Computed values

| crystal | system | functional | remark | result |
|---|---|---|---|---|
| W–O bond cleavage in WO2(OH)-OWO2OH (a cluster model of WO3) by NH3 in aqueous solution | 3 further explicit waters, etchant at 1 mol/L, a path on which the metal first binds the new group | ωB97M-V/C-PCM//B3LYP-D4 | this method missed its lab check; the metal has fewer neighbors than in many solids, so may react far more easily than its film; the metal may hold too few waters; ωB97M-V's barriers on metals are below measured ones; forms with a further bridge, which can be much lower, were left out | Gibbs energy barrier at 25 °C (largest rise from the reactants or any minimum reached first) 53.2 kJ/mol; log10 of the Eyring rate per bond in s⁻¹ (25 °C, 1 mol/L of etchant) 3.5 |
| a-HfO2 on a-SiO2 | O atom (bonded to 3 Hf at 2.01 to 2.22 Å; 2.3 Å from the defect's centre; 2.3 Å into the amorphous HfO2 from the interface) at an O vacancy with added H (charge -1; 1.5 Å into the amorphous HfO2 from the interface) in a stack | HSE06 hybrid DFT | one small model of the interface | intrinsic-atomic-orbital (IAO) charge of O (ground state) -0.77 e |
| amorphous multicomponent oxide with In, Ga and Zn cations in a mole ratio of 10:1:1 | O atom (bonded to 3 In and 1 Ga; 3.05 Å from the defect) at an O vacancy holding one H (charge +1; as H on metal; the missing O was bonded to 2 Ga and 1 Zn; nearest metals Ga at 1.8 Å, Zn at 1.9 Å, Ga at 2.8 Å, Ga at 3.2 Å and In at 3.5 Å) | r2SCAN meta-GGA | such values missed their lab check; a learned potential made the glass | quadrupole coupling C_Q of ¹⁷O 3.57 MHz; field-gradient asymmetry η 0.47 |
| a shorted capacitor of wurtzite Al0.67Sc0.33N (0001) on Pt(111) and under Ti(0001) | 8 cation planes thick, ordered alloy with zigzag chains of the rarer cation, fcc Pt and hcp Ti strained to fit the film, single domain | TASK on r2SCAN+rVV10 geometries | not checked against measurements; an electrode reconstructed; an interface reacted; such voltages were far off in lab checks, mostly with the wrong sign | built-in voltage (top electron barrier minus bottom, at zero displacement field) -1.04 V |
| amorphous multicomponent oxide with In, Ga and Zn cations in a mole ratio of 2:3:1 | O atom (bonded to 1 In and 2 Ga; 2.79 Å from the defect) at interstitial H (charge -1; as H on metal; nearest metals In at 1.9 Å, In at 1.9 Å, In at 2.8 Å, Ga at 3.0 Å and Ga at 3.1 Å) | r2SCAN meta-GGA | such values missed their lab check; a learned potential made the glass; usually not the lowest form at this charge; includes a lasting rearrangement of the glass | quadrupole coupling C_Q of ¹⁷O 5.53 MHz; field-gradient asymmetry η 0.53 |
| pre-reaction complex for the gas-phase abstraction reaction Ti(CH3)Cl3 + SiCl3 → Ti(CH3)Cl2 + SiCl4 | doublet | r2SCAN-D4//ωB97X-D3(BJ) | not checked against measurements | enthalpy at 298 K relative to the separated reactants -18.9 kJ/mol |
| amorphous-phase Hf2Si2O5N2 | one H2 molecule | transition-state theory on r2SCAN on r2SCAN+rVV10 geometries | not checked against measurements; a learned potential made the glass; uncertain by an order of magnitude or more; a real film may be far more permeable; in some cells what the saddle joins is unconfirmed, or the barrier is only a lower bound for its path | log10 of the permeability in mol/(m s Pa) (dilute gas, 25 °C, median over 5 cells) -34.3; log10 of the permeability in mol/(m s Pa) (dilute gas, 200 °C, median over 5 cells) -26.6; log10 of the permeability in mol/(m s Pa) (dilute gas, 400 °C, median over 5 cells) -22.7; log10 of the permeability in mol/(m s Pa) (dilute gas, 900 °C, median over 5 cells) -18.7 |
| gaseous OsCp2 | name: bis(cyclopentadienyl)osmium | binary-encounter-Bethe (BEB) theory on G0W0 levels//ωB97X-D3(BJ) | not checked against measurements | peak total electron-impact ionization cross section 33.3 Å²; electron energy at the peak of the ionization cross section 68 eV |